(1 1 0) Bi₃AuO₆ surface (P2/m, #10), terminated by O over O and O, from the bulk band edges / r²SCAN / ionization energy: 5.57 eV
(1 1 0) α-iron(II) sulfate surface (Cmcm, #63), terminated by O over S and 2 O, from the bulk band edges / r²SCAN+U / electron affinity: 5.13 eV
IGZO, silver hopping between interstitial positions, ordered crystalline, 2+ charge state, unpaired electrons: 1 / RPA+ on HSE06's orbitals (remark: In r2SCAN a form with the displaced host atom further from the guest, or the host further rearranged, lies up to 0.2 eV below the lowest compact form; this method missed its lab check) / migration barrier (along [0 1 0]): 0.68 eV
La₀.₅Y₀.₅VO₄ (I4₁/amd, #141), random-alloy phase / HSE / computed band gap: 4.52 eV
Sn₀.₉₂₉Zr₀.₀₇₁O₂ (P4₂/mnm, #136), random-alloy phase / r²SCAN / mixing energy: 5.6 meV/atom / interaction parameter: 0.253 eV per shared site / density: 6.78 g/cm³ / volume above Vegard's law: 0.1 %
Y(SeO₃)F (P2₁/m, #11), fluorine on the oxygen site (F_O), site 2e at 0.08 0.25 0.48 / HSE / transition level above valence band (+1/0): 2.32 eV / transition level below conduction band (+1/0): 3.18 eV / transition level above valence band (0/-1): 3.31 eV / transition level below conduction band (0/-1): 2.19 eV
(2 1 1) LaCu₂O₄ surface (I4₁/a, #88), terminated by O over LaO, from the bulk band edges / HSE / ionization energy: 6.15 eV
(1 0 0) PrCoSb₂ surface (P4/nmm, #129), terminated by PrCoSb₂ over PrCoSb₂ / r²SCAN / work function: 3.80 eV
BN₀.₉₆₄As₀.₀₃₆ (P6₃/mmc, #194), random-alloy phase / r²SCAN+rVV10 (remark: The cell didn't keep the structure that is given, since its atoms moved up to 1.1 Å from their sites and the atoms of one kind of site moved 0.17 Å together, so its values are those of a distorted form) / volume: 9.8 Å³/atom
BaLa₂ZnO₅ (I4/mcm, #140), zinc vacancy (V_Zn), in the growth that favours it most / r²SCAN with HSE06 band edges (remark: further charges may be stable) / formation energy with Fermi level at valence band top (charge +2): 1.22 eV / formation energy with Fermi level at valence band top (charge 0): 2.84 eV / formation energy with Fermi level at valence band top (charge -2): 4.81 eV
zinc-blende GaAs (F-43m), O on As's site next to a vacancy of As / HSE (remark: the host may rearrange around O_As–v_As(0); O_As–v_As(-2) can rearrange into a lower defect; the host may rearrange around O_As–v_As(-2); O_As–v_As can rearrange into a lower defect) / transition level above valence band (0/-2): 1.18 eV / transition level below conduction band (0/-2): 0.17 eV
CaZn2As2 (P-3m1), Al on Zn's site, in the growth that favours it most / r²SCAN with HSE06 band edges / formation energy with Fermi level in mid gap: 0.40 eV
BaRh₂Si₉ (C2/c, #15), gallium dopant on a silicon site (Ga_Si), site 8f at 0.0 0.34 0.52, in the growth that favours it most / r²SCAN with HSE06 band edges / formation energy with Fermi level in mid gap: 0.62 eV
Bi₁₂TiO₂₀ (I23, #197), bismuth vacancy (V_Bi) / r²SCAN with HSE06 band edges / transition level above valence band (+2/+1): 0.57 eV / transition level below conduction band (+2/+1): 2.96 eV / transition level above valence band (+1/0): 1.12 eV / transition level below conduction band (+1/0): 2.41 eV
Bi3FeO6 (Cmc21), (100) surface, ending in Bi over O, from the bulk band edges / r²SCAN+U / ionization energy: 5.21 eV
HTT lanthanum cuprate / r²SCAN / formation energy: -2.85 eV/atom
La2Zr2O7 (C2/m), (111) surface, ending in O over O and La / r²SCAN / filled surface states above valence top: 0.12 eV / empty surface states below conduction bottom: 0.17 eV / tensile surface stress averaged over directions: 0.1 N/m
magnesium oxide (Fm3̄m, #225), indium hopping between interstitial positions, rock-salt, 3+ charge state / HSE (remark: In r2SCAN a form with the displaced host atom further from the guest, or the host further rearranged, lies up to 0.9 eV below the lowest compact form) / migration barrier (in all three dimensions): 1.58 eV
(101̄1) ErHg₃ surface (P6₃/mmc, #194), terminated by 2 Hg over ErHg / r²SCAN / outer atoms move out from slab middle (Hg): -0.04 Å
wurtzite beryllium oxide, boron–lithium complex (B_Be–Li_Be) / HSE (remark: some electrons of B_Be–Li_Be(-4) may be the host's own; B_Be–Li_Be(-4) may not be converged; B_Be–Li_Be(-6) can rearrange into a lower defect; some electrons of B_Be–Li_Be(-6) may be the host's own; B_Be–Li_Be(-6) may not be converged) / transition level above valence band (-4/-6): 9.40 eV / transition level below conduction band (-4/-6): 0.18 eV
(1 0 1) Sr₃Ga₂P₄ surface (C2/c, #15), terminated by Ga over P / r²SCAN / surface energy: 0.52 J/m2
Tl2SeO3 (C2/m) / r²SCAN+rVV10 / computed band gap: 2.60 eV
Ge₄Te₃Se (R3m, #160), neutral germanium vacancy (V_Ge), site 9b at 0.16 0.84 0.33, Ge-rich / r²SCAN+rVV10 / unrelaxed formation energy: 0.32 eV / change of net moment: 0.0 μB
C₉H₆N₃O₇Tb (P1̄, #2) / r²SCAN+rVV10 (remark: 4f levels left out) / exfoliation energy: 43.4 meV/Å² / exfoliation energy: 44 meV/atom / layer ionisation energy: 5.64 eV / layer electron affinity: 3.13 eV